First-principles data

crystal & space group & case & method & remark & surface formation energy [J m-2] \\
\hline
MgCdZn2Te4 & I-42m & (110) surface & DFT-r2SCAN & - & 0.3 \\
Ni14FeTi & No. 123 & (201) surface plane & DFT-r2SCAN & - & 2.4 \\
GaIr3La6 & No. 38 & (122) surface plane & DFT-r2SCAN & perhaps lowered by a distortion & 0.7 \\
ScZr2Ga2 & P4/mbm & (211) surface & DFT-r2SCAN & - & 1.7 \\
TiAs2O7 & No. 15 & (001) surface plane & DFT-r2SCAN & - & 0.9 \\
YRu2 & P63/mmc & (10-10) surface & r2SCAN+rVV10 & - & 2.2 \\
Ir2Y5O12 & No. 12 & (11-2) surface plane & DFT-r2SCAN & - & 1.1 \\
GaMn5 & No. 12 & (30-1) surface plane & DFT-r2SCAN & - & 1.6 \\
Cu3PtMg2 & No. 166 & (10-11) surface plane & DFT-r2SCAN & - & 1.5 \\
Ga2Rh3La & No. 191 & (21-31) surface plane & DFT-r2SCAN & - & 1.6 \\
Tm2CaTe4 & No. 10 & (10-1) surface plane & DFT-r2SCAN & - & 0.4 \\
NiBaO2 & No. 63 & (010) surface plane, spin-paired calculation & DFT-r2SCAN & - & 0.7 \\
LiPdCu & P3m1 & (11-20) surface & DFT-r2SCAN & - & 1.2 \\
Au2SrSe2 & No. 141 & (110) surface plane & DFT-r2SCAN & - & 0.4 \\
ordered Hf0.75Zr0.125Ti0.125 & No. 187 & (20-21) surface plane & DFT-r2SCAN & - & 1.9 \\
Pt4Mg7Ca3 & No. 12 & (10-1) surface plane & DFT-r2SCAN & - & 0.9 \\